DFT results

Crystal; Case; Method; Remark; Optical permittivity along a; Optical permittivity along b; Optical permittivity along c
SrTiO3 perovskite (1 Al replacing Ti, 1 H interstitial, 4-f.u. cell); most stable configuration found, fully relaxed, P1 symmetry, pseudocubic a ≤ b ≤ c; PBEsol; the same calculation in PBEsol on the r2SCAN+rVV10 structure missed its lab check; 5.23; 5.43; 5.17
anatase cell of 8 TiO2 units with 1 of its titanium atoms replaced by hafnium; (101) film at -2% biaxial strain, space group Cm, the ideal anatase cell's axes; PBEsol; the same calculation in PBEsol on the r2SCAN+rVV10 structure missed its lab check; 6.24; 6.61; 5.83
anatase cell of 8 TiO2 units with 3 Ga and 3 Ta occupying Ti positions; one SQS realization, zero-stress geometry, s.g. P1, axes in the parent anatase setting with a ≤ b; PBEsol on r2SCAN+rVV10 geometries; this method missed its lab check; 5.00; 5.31; 4.72
perovskite-type LaScO3; -2% biaxial strain in the (110) film plane, Pnma symmetry, axes of the pseudocubic cell with a ≤ b; LDA; the same calculation in PBEsol on the r2SCAN+rVV10 structure missed its lab check; 5.15; 5.15; 5.02
rutile TiO2 with 1 Al for Ti and 1 Ta for Ti in 8 formula units; lowest arrangement found, (001) film at 0% biaxial strain, space group Cm, the ideal rutile cell's axes a ≤ b; PBEsol; the same calculation in PBEsol on the r2SCAN+rVV10 structure missed its lab check; 6.40; 6.40; 7.46
perovskite CaTiO3 with 2 Sn for Ti in 8 formula units; one quasi-random cell, stress-free, space group P21, pseudocubic axes a ≤ b ≤ c; PBEsol on r2SCAN+rVV10 geometries; this method missed its lab check; 5.60; 5.60; 5.54
rutile TiO2 with 1 Mg for Ti and 1 O vacancy in 8 formula units; lowest arrangement found, (101) film clamped to the lattice of MoO2, space group P1, the ideal rutile cell's axes; LDA; "the same calculation in PBEsol on the r2SCAN+rVV10 structure missed its lab check; for one orientation of the dopants"; 5.70; 5.90; 6.83
rutile cell of 8 TiO2 formula units with substitution of 1 V for Ti and 1 N for O; lowest-energy configuration in the search, zero-stress geometry, symmetry Cm, a ≤ b along the parent rutile axes; LDA; the same calculation in PBEsol on the r2SCAN+rVV10 structure missed its lab check; 7.71; 7.71; 9.14
rutile cell of 8 TiO2 formula units with substitution of 1 Al for Ti and 1 F for O; coherent epitaxial (101) film on IrO2, most stable of the arrangements tested, P1 structure, in the ideal rutile frame; PBEsol; "the same calculation in PBEsol on the r2SCAN+rVV10 structure missed its lab check; for one orientation of the dopants"; 6.43; 6.23; 7.37
TiO2 (anatase, 16 f.u.) with Mg on 1 of the Ti sites and 2 H in interstitial positions; minimum-energy configuration among those examined, symmetry P1, at zero applied stress, ideal anatase axes ordered a ≤ b; LDA; the same calculation in PBEsol on the r2SCAN+rVV10 structure missed its lab check; 6.52; 6.54; 5.85
coherent rutile TiO2/ZrO2 multilayer with periodic (001) stacking; 1 and 3 cation planes in turn, stress-free, space group Cmmm, the ideal rutile cell's axes a ≤ b; PBEsol; the same calculation in PBEsol on the r2SCAN+rVV10 structure missed its lab check; 5.49; 5.49; 6.21
perovskite cell of 8 SrTiO3 units with co-substitution of 2 Sr by La and 2 Ti by Al; one quasi-random cell, stress-free, space group Amm2, pseudocubic axes a ≤ b ≤ c; PBEsol on r2SCAN+rVV10 geometries; this method missed its lab check; 5.80; 5.74; 5.74
Ruddlesden-Popper Sr4Ti3O10 with 2 La for Sr and 2 Al for Ti in 2 formula units; lowest arrangement found, stress-free, space group P1, the ideal Ruddlesden-Popper cell's axes a ≤ b; PBEsol; the same calculation in PBEsol on the r2SCAN+rVV10 structure missed its lab check; 5.19; 5.19; 4.99
perovskite-type CaTiO3 in which tin replaces 6 of the titanium atoms in 8 formula units; SQS, no configurational averaging, zero stress, space group: P21, pseudocubic axes: a ≤ b ≤ c; PBEsol; the same calculation in PBEsol on the r2SCAN+rVV10 structure missed its lab check; 4.69; 4.60; 4.66
Ca2HfO4 member of the Ruddlesden-Popper homologous series; Pbca film, +2% equibiaxial strain in the (001) film plane, a ≤ b in the ideal Ruddlesden-Popper cell setting; PBEsol; the same calculation in PBEsol on the r2SCAN+rVV10 structure missed its lab check; 4.06; 4.06; 3.95
rutile TiO2 with 2 Al_Ti and 1 V_O per 16-f.u. cell; most stable configuration found, (110)-oriented film at 50% of the strain needed to lattice-match MoO2, Cm symmetry, axes of the ideal rutile cell (a ≤ b); LDA; "the same calculation in PBEsol on the r2SCAN+rVV10 structure missed its lab check; the rutile cell can't hold a distortion that may lower it; for one orientation of the dopants"; 6.10; 6.10; 7.65